First-principles data

According to DFT (LDA), tetragonal AlGaP2 (No. 115) (-2.25% strain along the [110] axis, no transverse cell relaxation) has a lowest Γ-point phonon frequency excluding acoustic modes (imaginary reported as negative) of 111.1 cm⁻¹.
According to DFT-PBE, NiAs-type MoN (P63/mmc) (remark: doubtful) has a ⟨v_F⟩ of 3.503 10⁵ m/s.
At the mBJ level, trigonal Sc2InGaO6 (No. 164) shows a m_e* of 0.41 m0.
At the PBE+D3(BJ) level, 1T-HfS2 (P-3m1) (-1.2% biaxial strain in the (0001) plane) shows a strain energy of 3.585 meV atom⁻¹ and a mean in-plane normal stress in the tension-positive convention of -2.149 GPa.
At the DFT-PBEsol level, monoclinic ScAlN2 (No. 12) (-1% strain applied along the [001] axis) shows a unit-cell parameter a of 10.04 Å, a lattice parameter b of 3.029 Å, a length of lattice vector c of 5.206 Å, a density of 4.250 g/cm^3, a mean nearest-neighbour (NN) spacing of 2.091 Å and a shortest center-to-vertex distance in the N coordination polyhedron of 2.058 Å.
At the DFT-PBE level, tetragonal HfO2 ((001) in-plane biaxial strain of +4.5%, no out-of-plane cell relaxation) shows a strain energy of 76.01 meV atom⁻¹ and a mean in-plane normal stress in the tension-positive convention of 22.03 GPa.
At the DFT-PBEsol level, rhombohedral Ru3WO8 (No. 148) shows a D(E) averaged from about 0.4 eV below to about 0.4 eV above E_F of 0.618 states/eV per atom.
According to DFT (r2SCAN), hexagonal Re (No. 194) (+3% strain applied along the [0001] axis) has a V/N of 14.9 Å^3/atom.
According to PET-OMat-S (machine-learned potential), monoclinic Ge7Si9 (No. 6) ((010) in-plane biaxial strain of +2.4%, no out-of-plane cell relaxation) has a strain energy of 13.89 meV atom⁻¹ and a mean in-plane normal stress in the tension-positive convention of 4.043 GPa.
According to MACE-MPA-0 (machine-learned potential), trigonal Ge9Si7 (No. 156) ((10-10) biaxial strain, ε = +1%) has a strain energy of 2.222 meV atom⁻¹ and a mean in-plane normal stress in the tension-positive convention of 1.599 GPa.
At the DFT-PBE level, cubic Ca6TiO8 (No. 225) shows a m_e* of 1.31 m0.
According to GLLB-SC, monoclinic TiSi2O6 (No. 5) (remark: doubtful) has a m_e* of 6.18 m0.